Relaxed structures from a DFT study of interstitial Ca at the Frank partial of interstitial type in Si (Fd-3m)

They can include metastable forms and reference structures, such as a clean host or a free molecule. Learned potentials proposed many of the starting structures, and made any amorphous part.

The defect in the dipole's cell (CaSi624, charge -2), relaxed in r2SCAN:
625
Lattice="20.0514 -20.3168 -0.0005 20.2121 20.3168 -0.0013 0 0 15.3992" pbc="T T T"
Si 25.347 -12.406 0.019
Si 18.624 -9.766 0.016
Si 14.108 -9.127 0
Si 20.873 -9.032 0.038
Si 14.135 -6.741 0.041
Si 27.821 3.136 0.003
Si 25.538 6.847 0.011
Si 18.808 9.02 0.036
Si 21.057 9.773 0.013
Si 14.343 12.387 0.016
Si 25.363 -10.066 0.057
Si 27.651 -9.543 0.101
Si 27.65 -7.166 0.117
Si 20.896 -6.687 0.079
Si 29.926 -6.619 0.115
Si 23.171 -6.023 0.099
Si 16.367 -5.884 0.066
Si 29.941 -4.242 0.146
Si 23.201 -3.66 0.138
Si 16.386 -3.507 0.118
Si 11.808 -2.796 0.119
Si 18.661 -2.736 0.129
Si 21.036 2.747 0.128
Si 23.307 3.532 0.116
Si 16.455 3.604 0.14
Si 23.329 5.918 0.06
Si 16.501 5.979 0.099
Si 9.775 6.552 0.131
Si 18.779 6.669 0.076
Si 12.042 7.129 0.118
Si 12.042 9.506 0.1
Si 14.326 10.044 0.056
Si 25.475 -2.984 0.166
Si 18.717 -0.366 0.195
Si 20.991 0.373 0.198
Si 14.17 2.894 0.168
Si 9.754 4.159 0.176
Si 25.422 -0.605 0.285
Si 14.182 0.478 0.282
Si 11.922 -0.289 0.425
Si 27.692 -0.075 0.442
Si 8.3 -1.334 1.471
Si 31.538 1.325 1.482
Si 6.013 -1.134 1.595
Si 33.79 1.117 1.626
Si 35.867 -1.968 1.735
Si 33.757 -1.149 1.654
Si 5.95 1.126 1.652
Si 3.839 1.954 1.738
Si 37.801 1.981 1.734
Si 22.085 18.353 1.73
Si 19.936 19.159 1.749
Si 19.737 -19.146 1.75
Si 17.538 -15.993 1.836
Si 6.402 -4.762 1.838
Si 8.52 -3.627 1.841
Si 31.183 3.694 1.822
Si 33.298 4.814 1.839
Si 22.137 16.012 1.833
Si 24.107 -16.063 1.868
Si 19.736 -15.207 1.854
Si 26.435 -13.259 1.944
Si 13.056 -13.17 1.864
Si 19.732 -12.876 1.897
Si 15.245 -12.214 1.886
Si 21.969 -12.157 1.919
Si 15.253 -9.853 1.924
Si 10.804 -9.534 1.888
Si 17.484 -9.014 1.946
Si 10.869 -7.168 1.885
Si 33.336 -4.755 1.895
Si 35.632 -4.265 1.868
Si 6.354 4.734 1.898
Si 26.69 6.168 1.947
Si 28.833 7.272 1.871
Si 22.206 9.036 1.942
Si 28.892 9.632 1.884
Si 24.43 9.907 1.92
Si 17.714 12.151 1.917
Si 24.446 12.261 1.883
Si 19.949 12.883 1.895
Si 13.257 13.237 1.942
Si 26.635 13.229 1.863
Si 19.943 15.215 1.852
Si 28.738 -10.457 2.031
Si 21.99 -9.825 1.961
Si 24.269 -9.211 1.986
Si 31.007 -7.528 2.038
Si 24.288 -6.855 2.022
Si 17.509 -6.65 1.988
Si 12.98 -6.001 1.97
Si 19.771 -5.888 2.008
Si 12.978 -3.574 2.034
Si 19.809 -3.522 2.05
Si 24.47 2.747 2.042
Si 19.885 3.529 2.048
Si 26.644 3.801 2.004
Si 19.922 5.894 2.004
Si 13.111 6.199 2.047
Si 22.181 6.673 1.983
Si 15.391 6.822 2.02
Si 8.69 7.484 2.041
Si 15.416 9.184 1.984
Si 17.692 9.815 1.959
Si 10.957 10.418 2.029
Si 26.571 -6.251 2.051
Si 26.592 -3.859 2.086
Si 28.9 -3.336 2.125
Si 22.095 -2.803 2.068
Si 15.233 -2.724 2.05
Si 22.133 -0.419 2.132
Si 17.576 0.425 2.126
Ca 28.906 1.768 2.12
Si 17.6 2.8 2.067
Si 10.792 3.153 2.136
Si 13.072 3.796 2.083
Si 15.312 -0.333 2.179
Si 24.405 0.332 2.192
Si 10.881 0.719 2.426
Si 28.803 -1.029 2.579
Si 8.828 -0.065 3.333
Si 30.886 -0.029 3.332
Si 5.036 -1.925 3.543
Si 32.583 -1.637 3.586
Si 2.881 -1.157 3.645
Si 7.151 1.596 3.571
Si 34.667 1.951 3.59
Si 20.751 -18.344 3.68
Si 36.84 -1.148 3.666
Si 2.838 1.155 3.662
Si 36.816 1.168 3.659
Si 18.928 18.353 3.681
Si 20.815 -16.002 3.774
Si 23.034 -15.268 3.797
Si 16.444 -15.22 3.767
Si 23.064 -12.956 3.841
Si 16.405 -12.897 3.81
Si 18.622 -12.101 3.826
Si 11.955 -10.18 3.817
Si 7.594 -7.69 3.797
Si 9.719 -6.522 3.802
Si 5.195 -4.214 3.754
Si 9.745 -4.139 3.79
Si 32.244 -3.918 3.819
Si 7.44 3.879 3.819
Si 34.484 4.242 3.761
Si 29.932 4.308 3.799
Si 30.002 6.66 3.789
Si 32.12 7.787 3.796
Si 27.745 10.268 3.817
Si 21.064 12.114 3.824
Si 16.621 12.95 3.841
Si 23.276 12.929 3.806
Si 23.236 15.249 3.764
Si 16.65 15.263 3.799
Si 18.864 16.01 3.773
Si 25.347 -12.406 3.871
Si 25.364 -10.066 3.909
Si 18.628 -9.761 3.868
Si 14.107 -9.128 3.854
Si 20.878 -9.024 3.889
Si 14.134 -6.742 3.893
Si 20.906 -6.676 3.93
Si 16.366 -5.884 3.917
Si 23.331 5.916 3.91
Si 16.501 5.979 3.949
Si 18.78 6.669 3.926
Si 25.545 6.837 3.894
Si 18.808 9.02 3.887
Si 25.581 9.217 3.858
Si 21.057 9.773 3.865
Si 14.326 10.045 3.908
Si 14.342 12.388 3.871
Si 27.652 -9.545 3.955
Si 27.653 -7.168 3.974
Si 29.931 -6.622 3.994
Si 23.183 -6.003 3.95
Si 29.937 -4.244 4.047
Si 23.224 -3.633 3.989
Si 16.386 -3.507 3.969
Si 25.504 -2.939 4.021
Si 11.808 -2.796 3.97
Si 18.66 -2.736 3.979
Si 18.714 -0.366 4.043
Si 20.987 0.373 4.043
Si 21.037 2.746 3.976
Si 14.17 2.894 4.017
Si 27.77 3.22 4.045
Si 23.31 3.529 3.959
Si 16.455 3.604 3.989
Si 9.755 4.159 4.026
Si 9.775 6.552 3.981
Si 12.042 7.129 3.969
Si 12.042 9.506 3.952
Si 25.509 -0.541 4.144
Si 14.182 0.478 4.131
Si 11.923 -0.289 4.276
Si 27.779 0.108 4.353
Si 8.3 -1.333 5.321
Si 31.347 1.33 5.309
Si 6.013 -1.133 5.445
Si 33.738 -1.121 5.528
Si 5.949 1.127 5.501
Si 33.639 1.141 5.458
Si 19.744 -19.146 5.606
Si 35.846 -1.952 5.595
Si 3.838 1.954 5.588
Si 37.811 1.982 5.593
Si 22.086 18.354 5.58
Si 19.938 19.16 5.602
Si 24.108 -16.064 5.719
Si 17.539 -15.991 5.687
Si 19.736 -15.204 5.704
Si 13.051 -13.192 5.717
Si 19.736 -12.873 5.747
Si 15.236 -12.22 5.738
Si 10.798 -9.543 5.742
Si 10.869 -7.175 5.737
Si 6.401 -4.76 5.69
Si 35.625 -4.254 5.719
Si 8.519 -3.627 5.691
Si 31.143 3.646 5.67
Si 6.354 4.734 5.748
Si 33.264 4.79 5.687
Si 28.821 7.24 5.736
Si 28.893 9.608 5.741
Si 24.443 12.266 5.738
Si 19.948 12.884 5.745
Si 26.633 13.232 5.716
Si 19.943 15.216 5.703
Si 22.136 16.014 5.682
Si 26.435 -13.26 5.795
Si 21.973 -12.151 5.769
Si 15.252 -9.859 5.776
Si 21.997 -9.817 5.811
Si 24.275 -9.199 5.836
Si 17.483 -9.014 5.797
Si 17.509 -6.652 5.838
Si 12.977 -6.004 5.822
Si 33.332 -4.75 5.752
Si 26.686 6.111 5.839
Si 22.182 6.67 5.834
Si 22.206 9.035 5.794
Si 15.416 9.184 5.835
Si 17.691 9.815 5.809
Si 24.427 9.913 5.78
Si 17.714 12.15 5.769
Si 13.255 13.24 5.798
Si 28.739 -10.459 5.883
Si 31.009 -7.536 5.903
Si 24.3 -6.838 5.872
Si 26.583 -6.227 5.899
Si 19.772 -5.887 5.858
Si 26.616 -3.824 5.935
Si 12.978 -3.576 5.885
Si 19.809 -3.522 5.9
Si 22.095 -2.8 5.917
Si 15.233 -2.724 5.901
Si 24.433 2.735 5.902
Si 17.6 2.799 5.917
Si 19.886 3.529 5.897
Si 13.072 3.795 5.932
Si 19.921 5.893 5.855
Si 13.111 6.197 5.896
Si 15.391 6.821 5.87
Si 8.69 7.483 5.892
Si 10.959 10.412 5.887
Si 28.901 -3.214 6.007
Si 22.124 -0.421 5.975
Si 15.312 -0.334 6.029
Si 24.39 0.333 6.025
Si 17.576 0.424 5.975
Si 10.791 3.153 5.986
Si 26.626 3.709 5.991
Si 28.813 -0.814 6.327
Si 10.882 0.719 6.275
Si 8.829 -0.064 7.183
Si 30.846 0.065 7.192
Si 5.036 -1.923 7.393
Si 32.524 -1.596 7.438
Si 7.152 1.596 7.42
Si 34.625 1.941 7.403
Si 20.754 -18.343 7.534
Si 2.881 -1.156 7.496
Si 36.839 -1.143 7.519
Si 2.841 1.155 7.514
Si 36.784 1.172 7.496
Si 18.925 18.355 7.531
Si 20.816 -16 7.624
Si 23.035 -15.266 7.646
Si 16.436 -15.224 7.615
Si 7.595 -7.693 7.646
Si 5.194 -4.211 7.604
Si 9.745 -4.14 7.639
Si 29.935 4.171 7.63
Si 34.475 4.235 7.6
Si 29.971 6.562 7.644
Si 32.092 7.739 7.643
Si 16.647 15.267 7.647
Si 23.232 15.256 7.614
Si 18.862 16.012 7.623
Si 23.067 -12.954 7.691
Si 16.405 -12.899 7.658
Si 25.349 -12.403 7.72
Si 18.622 -12.099 7.675
Si 11.943 -10.214 7.665
Si 18.632 -9.757 7.718
Si 14.096 -9.144 7.702
Si 20.884 -9.016 7.738
Si 14.129 -6.753 7.742
Si 9.718 -6.523 7.651
Si 32.242 -3.888 7.67
Si 7.441 3.879 7.669
Si 18.806 9.019 7.737
Si 25.583 9.214 7.711
Si 21.054 9.772 7.714
Si 27.746 10.265 7.666
Si 21.062 12.115 7.674
Si 14.343 12.388 7.723
Si 23.27 12.938 7.655
Si 16.621 12.953 7.69
Si 25.366 -10.062 7.759
Si 27.654 -9.538 7.803
Si 27.654 -7.159 7.821
Si 20.914 -6.665 7.779
Si 29.925 -6.599 7.841
Si 23.195 -5.983 7.799
Si 16.362 -5.89 7.767
Si 23.239 -3.607 7.84
Si 16.383 -3.511 7.818
Si 11.807 -2.797 7.819
Si 18.659 -2.739 7.828
Si 21.028 2.744 7.831
Si 27.879 2.817 7.822
Si 23.297 3.526 7.823
Si 16.454 3.603 7.838
Si 23.327 5.911 7.765
Si 16.499 5.978 7.798
Si 9.776 6.55 7.832
Si 18.777 6.668 7.776
Si 25.542 6.831 7.757
Si 12.044 7.124 7.819
Si 12.045 9.498 7.804
Si 14.326 10.045 7.759
Si 29.935 -4.21 7.89
Si 25.526 -2.904 7.868
Si 18.713 -0.368 7.893
Si 20.985 0.37 7.893
Si 14.169 2.893 7.866
Si 9.755 4.158 7.876
Si 25.511 -0.482 7.984
Si 14.181 0.477 7.981
Si 11.922 -0.29 8.125
Si 27.771 0.276 8.138
Si 8.302 -1.332 9.17
Si 31.366 1.347 9.184
Si 6.015 -1.132 9.294
Si 33.655 1.146 9.311
Si 19.729 -19.144 9.45
Si 35.834 -1.949 9.442
Si 33.723 -1.118 9.368
Si 5.953 1.128 9.352
Si 3.843 1.955 9.437
Si 37.791 1.982 9.433
Si 22.084 18.357 9.43
Si 17.536 -15.991 9.534
Si 6.402 -4.758 9.538
Si 8.519 -3.625 9.54
Si 31.155 3.65 9.536
Si 33.272 4.79 9.536
Si 22.133 16.017 9.533
Si 19.935 19.162 9.451
Si 24.108 -16.063 9.568
Si 19.735 -15.204 9.552
Si 26.436 -13.26 9.643
Si 13.049 -13.196 9.564
Si 19.736 -12.872 9.595
Si 15.235 -12.221 9.585
Si 21.974 -12.149 9.618
Si 15.251 -9.861 9.623
Si 10.797 -9.552 9.587
Si 17.483 -9.015 9.645
Si 10.869 -7.181 9.584
Si 33.332 -4.742 9.597
Si 35.626 -4.252 9.568
Si 6.355 4.734 9.597
Si 28.819 7.221 9.578
Si 22.203 9.036 9.642
Si 28.894 9.594 9.584
Si 24.419 9.925 9.619
Si 17.713 12.151 9.618
Si 24.439 12.275 9.582
Si 19.947 12.885 9.594
Si 13.254 13.247 9.645
Si 26.632 13.234 9.562
Si 19.941 15.217 9.552
Si 28.739 -10.457 9.73
Si 21.999 -9.815 9.66
Si 24.278 -9.194 9.684
Si 31.008 -7.535 9.739
Si 24.303 -6.831 9.721
Si 17.509 -6.652 9.687
Si 26.586 -6.218 9.747
Si 12.976 -6.007 9.669
Si 19.773 -5.886 9.707
Si 12.976 -3.578 9.734
Si 19.809 -3.523 9.749
Si 15.231 -2.726 9.749
Si 24.46 2.735 9.749
Si 19.878 3.527 9.749
Si 26.71 3.606 9.732
Si 19.917 5.892 9.704
Si 26.709 6.05 9.662
Si 13.112 6.194 9.746
Si 22.176 6.669 9.684
Si 15.391 6.821 9.72
Si 8.691 7.484 9.741
Si 15.416 9.183 9.685
Si 17.691 9.816 9.659
Si 10.96 10.412 9.73
Si 26.621 -3.81 9.784
Si 28.9 -3.17 9.84
Si 22.097 -2.798 9.768
Si 22.121 -0.421 9.826
Si 17.573 0.423 9.825
Si 17.595 2.798 9.767
Si 10.792 3.152 9.836
Si 13.072 3.792 9.783
Si 15.31 -0.335 9.878
Si 24.385 0.338 9.882
Si 10.882 0.719 10.126
Si 28.797 -0.725 10.154
Si 8.829 -0.065 11.034
Si 30.845 0.078 11.056
Si 5.038 -1.923 11.241
Si 32.518 -1.592 11.286
Si 2.883 -1.156 11.344
Si 36.786 1.172 11.349
Si 7.153 1.595 11.272
Si 34.629 1.943 11.26
Si 20.752 -18.343 11.375
Si 36.834 -1.143 11.364
Si 2.839 1.156 11.359
Si 18.922 18.355 11.379
Si 20.814 -16.001 11.472
Si 23.034 -15.267 11.495
Si 16.439 -15.222 11.464
Si 23.066 -12.955 11.539
Si 16.407 -12.898 11.504
Si 18.623 -12.099 11.523
Si 11.943 -10.213 11.513
Si 7.595 -7.693 11.489
Si 9.718 -6.523 11.497
Si 5.194 -4.21 11.452
Si 9.745 -4.14 11.486
Si 32.245 -3.885 11.517
Si 7.441 3.879 11.519
Si 29.934 4.178 11.484
Si 34.479 4.237 11.452
Si 29.97 6.568 11.494
Si 32.094 7.74 11.49
Si 25.582 9.214 11.532
Si 27.746 10.264 11.505
Si 21.062 12.115 11.522
Si 23.27 12.939 11.502
Si 16.62 12.953 11.54
Si 16.647 15.268 11.496
Si 23.232 15.257 11.462
Si 18.862 16.012 11.473
Si 25.348 -12.404 11.568
Si 25.366 -10.064 11.606
Si 18.632 -9.757 11.566
Si 14.096 -9.145 11.55
Si 20.883 -9.016 11.587
Si 14.129 -6.753 11.59
Si 20.913 -6.666 11.628
Si 23.194 -5.985 11.649
Si 16.361 -5.89 11.615
Si 23.327 5.91 11.61
Si 16.499 5.977 11.648
Si 18.777 6.668 11.626
Si 25.541 6.832 11.559
Si 18.806 9.019 11.586
Si 12.044 9.499 11.649
Si 21.053 9.773 11.563
Si 14.326 10.047 11.607
Si 14.342 12.39 11.569
Si 27.653 -9.54 11.651
Si 27.652 -7.162 11.666
Si 29.923 -6.601 11.668
Si 29.938 -4.215 11.709
Si 23.238 -3.609 11.69
Si 16.382 -3.512 11.667
Si 25.526 -2.906 11.719
Si 11.807 -2.797 11.668
Si 18.657 -2.74 11.677
Si 18.71 -0.369 11.742
Si 20.982 0.37 11.743
Si 21.03 2.743 11.675
Si 27.872 2.828 11.67
Si 14.168 2.893 11.718
Si 23.302 3.524 11.663
Si 16.453 3.603 11.69
Si 9.755 4.158 11.726
Si 9.776 6.551 11.681
Si 12.044 7.124 11.667
Si 25.508 -0.484 11.836
Si 14.182 0.477 11.832
Si 11.923 -0.29 11.975
Si 27.761 0.286 12.012
Si 8.3 -1.334 13.02
Si 6.013 -1.133 13.145
Si 31.354 1.357 13.055
Si 33.721 -1.119 13.215
Si 5.949 1.127 13.201
Si 33.644 1.144 13.159
Si 19.742 -19.145 13.296
Si 35.833 -1.948 13.289
Si 3.838 1.954 13.286
Si 37.808 1.983 13.275
Si 22.088 18.354 13.278
Si 19.941 19.16 13.295
Si 24.107 -16.064 13.417
Si 17.538 -15.991 13.383
Si 19.736 -15.204 13.402
Si 13.057 -13.186 13.41
Si 19.735 -12.873 13.444
Si 15.241 -12.217 13.432
Si 10.798 -9.543 13.434
Si 10.868 -7.175 13.431
Si 6.401 -4.76 13.385
Si 33.331 -4.743 13.445
Si 35.625 -4.252 13.417
Si 8.519 -3.627 13.388
Si 31.155 3.67 13.393
Si 6.354 4.734 13.447
Si 33.273 4.799 13.384
Si 28.822 7.242 13.423
Si 28.891 9.609 13.43
Si 24.442 12.268 13.426
Si 19.948 12.884 13.444
Si 26.633 13.232 13.408
Si 19.943 15.216 13.401
Si 22.136 16.014 13.384
Si 26.435 -13.26 13.493
Si 21.973 -12.152 13.467
Si 15.253 -9.857 13.471
Si 21.996 -9.818 13.509
Si 24.275 -9.201 13.532
Si 17.484 -9.015 13.493
Si 17.508 -6.652 13.535
Si 12.977 -6.004 13.518
Si 26.644 3.72 13.494
Si 26.684 6.118 13.481
Si 22.18 6.671 13.531
Si 22.205 9.036 13.489
Si 15.416 9.183 13.533
Si 17.691 9.814 13.508
Si 24.425 9.916 13.457
Si 17.715 12.15 13.466
Si 13.253 13.246 13.492
Si 28.738 -10.458 13.579
Si 31.006 -7.535 13.577
Si 24.299 -6.84 13.569
Si 26.583 -6.229 13.594
Si 19.77 -5.889 13.555
Si 26.621 -3.826 13.629
Si 12.977 -3.576 13.583
Si 19.805 -3.524 13.597
Si 22.09 -2.805 13.617
Si 15.233 -2.725 13.599
Si 24.448 2.736 13.597
Si 17.599 2.799 13.617
Si 19.885 3.528 13.598
Si 13.071 3.794 13.633
Si 19.92 5.893 13.553
Si 13.111 6.197 13.597
Si 15.391 6.821 13.57
Si 8.69 7.484 13.59
Si 10.959 10.413 13.573
Si 28.919 -3.22 13.656
Si 22.117 -0.424 13.677
Si 15.313 -0.334 13.729
Si 24.38 0.326 13.734
Si 17.577 0.424 13.677
Si 10.791 3.153 13.686
Si 28.82 -0.82 13.986
Si 10.881 0.719 13.975
Si 8.828 -0.065 14.883
Si 30.839 0.055 14.907
Si 5.036 -1.925 15.092
Si 32.526 -1.6 15.137
Si 7.151 1.596 15.121
Si 34.656 1.949 15.085
Si 20.751 -18.344 15.228
Si 2.881 -1.157 15.195
Si 36.845 -1.145 15.206
Si 2.839 1.155 15.212
Si 36.808 1.171 15.189
Si 18.931 18.354 15.224
Si 20.814 -16.002 15.323
Si 23.034 -15.268 15.345
Si 16.441 -15.223 15.315
Si 7.593 -7.687 15.339
Si 9.719 -6.521 15.347
Si 5.196 -4.214 15.303
Si 9.745 -4.138 15.337
Si 34.482 4.238 15.297
Si 29.937 4.293 15.319
Si 30.011 6.651 15.341
Si 32.122 7.788 15.335
Si 23.236 15.249 15.313
Si 16.649 15.264 15.342
Si 18.864 16.01 15.321
Si 23.064 -12.956 15.389
Si 16.404 -12.9 15.354
Si 18.619 -12.105 15.374
Si 11.957 -10.179 15.361
Si 32.246 -3.895 15.37
Si 7.44 3.879 15.369
Si 25.579 9.224 15.383
Si 27.744 10.272 15.354
Si 21.064 12.114 15.372
Si 23.276 12.929 15.353
Si 16.621 12.95 15.387
